Calculated properties

CaCu5-type Cu$_{5}$Y (space group P6/mmm, No. 191), neutral missing Y atom, simulation box of 36 atoms by DFT-LDA => electronic density of states near the Fermi level (within about 0.4 eV) 0.484 states/eV per atom
BiSSb$_{3}$Se$_{3}$Te$_{2}$, ultrathin sheet by DFT (PBEsol) => calculated electronic band gap 0.78 eV
ordered SrZr$_{0.5}$Ti$_{0.5}$O$_{3}$ (space group P4/mmm, No. 123) by MACE-MPA-0+D3(BJ) (machine-learned potential) => E$_{f}$ -3.39 eV atom⁻¹
AsIn$_{2}$N (space group R3m, No. 160) by HSEsol => calculated electronic band gap 0.00 eV
Cu3VSe2S2 (space group Cmm2) by PET-MAD-S 1.6 (machine-learned potential) => E$_{mix}$ (ref. Cu$_{3}$VS$_{4}$ and Cu$_{3}$VSe$_{4}$, both P-43m) -3.069 meV/atom
nickel trialuminide (NiAl$_{3}$) (space group P2$_{1}$/m, No. 11), (010) face, film thickness 8.6 Å by r2SCAN meta-GGA (remark: doubtful: it includes the strain energy of another functional's geometry) => surface energy γ 1.24 J/m^2
ordered In$_{0.25}$Ga$_{0.25}$Al$_{0.5}$Sb (space group I-42m, No. 121) by TPSS => mean atomic volume 31.1 Å³/atom
ordered Ge$_{0.375}$Si$_{0.625}$ (space group Amm2, No. 38), neutral Cu interstitial, +1% biaxial strain in the (100) plane (cubic {110}), 32-atom supercell, Ge-rich conditions by PET-OMAD-S (machine-learned potential) => formation energy E$_{f}$ 1.43 eV
HfLiGa (space group P-6m2), (11-20) surface, 8.8 Å film by DFT (PBE) => calculated electronic band gap 0.00 eV
AsP, (11-20) film, about 9 Å thick by revPBE => EA 4.64 eV
wolframite nickel tungsten oxide, neutral W on the Ni site, 24-atom supercell, elemental reference states by r2SCAN meta-GGA (remark: not the ground state) => formation energy E$_{f}$ 1.23 eV
(010) ordered Ge$_{0.5}$Si$_{0.5}$O$_{2}$ surface (space group P2$_{1}$/c, No. 14), film thickness 10.9 Å by MACE-MPA-0 (machine-learned potential) => surface energy γ 0.95 J/m^2
(11-20) CNNbTi surface (space group P3m1, No. 156), film thickness 7.4 Å by DFT (PBEsol) => workfunction 3.73 eV
C$_{2}$SiW (space group P6$_{3}$mc, No. 186) by DFT (PBE) (remark: without LO-TO splitting) => highest-frequency Γ mode without LO–TO splitting 761 cm^-1
(11-20) CIn$_{2}$S surface (space group P3m1, No. 156), film thickness 3.8 Å by DFT (PBEsol) => surface energy γ 0.70 J/m^2
(11-20) BInPSb surface (space group P3m1, No. 156), film thickness 7.9 Å by PBE+D3 => E$_{vac}$ − E$_{VBM}$ 4.72 eV